At the HSE06 on r2SCAN geometries level, an O atom (bonded to 1 In and 3 Zn; 3.71 Å from the defect) at an O vacancy holding one H (charge -1; as H on metal; the missing O was bonded to 1 In and 3 Zn; nearest metals Zn at 1.7 Å, Zn at 1.9 Å, In at 2.1 Å, Zn at 2.6 Å and Zn at 2.9 Å) in a-InZnO (In:Zn = 1:5) (remark: such values missed their lab check; a learned potential made the glass; it may ionize in a larger cell; metals trap two of the electrons, and in HSE06 such forms are almost never as stable as charge +1; the sign means little, as η is near 1) shows a ¹⁷O quadrupolar coupling constant C_Q of -2.57 MHz.

According to HSE06 on r2SCAN geometries, an O atom (bonded to 2 In and 1 Ga; 3.30 Å from the defect) at interstitial H (charge +1; as a hydroxyl; nearest metals Ga at 2.4 Å, In at 2.6 Å, Ga at 2.8 Å, Ga at 2.9 Å and In at 3.0 Å) in a-InGaO (In:Ga = 2:1) (remark: such values missed their lab check; a learned potential made the glass) has a ¹⁷O quadrupolar coupling constant C_Q of 4.57 MHz.

According to HSE06 on r2SCAN geometries, an O atom (bonded to 1 In, 1 Ga and 1 Zn; 2.87 Å from the defect) at an O vacancy holding one H (charge -1; as H on metal; the missing O was bonded to 2 In and 1 Zn; nearest metals In at 1.8 Å, In at 1.9 Å, Zn at 2.2 Å, Ga at 3.3 Å and Zn at 3.5 Å) in a-InGaZnO4 obtained at a quenching rate of 3 K ps⁻¹ (remark: such values missed their lab check; a learned potential made the glass; it may ionize in a larger cell; metals trap two of the electrons, and in HSE06 such forms are almost never as stable as charge +1) has a ¹⁷O quadrupolar coupling constant C_Q of 5.06 MHz.

At the LAK on r2SCAN geometries level, an O atom (bonded to 2 In and 2 Zn; 3.27 Å from the defect) at an O vacancy holding two H (charge 0; as two H on metals; the missing O was bonded to 1 In, 1 Ga and 2 Zn; nearest metals In at 2.1 Å, Zn at 2.1 Å, Zn at 2.1 Å, Ga at 2.5 Å and Zn at 3.4 Å) in amorphous In-Ga-Zn oxide (In:Ga:Zn = 1:1:2) (remark: such values missed their lab check; a learned potential made the glass) shows a ¹⁷O quadrupolar coupling constant C_Q of -0.91 MHz.